DFT results

We ran r²SCAN on a 2D form of SnMoS4 and found that its enthalpy of formation is -0.39 eV atom⁻¹.
When monoclinic K2PbBr4 (C2/m) is calculated with r²SCAN, the average electron effective mass is 0.64 m₀.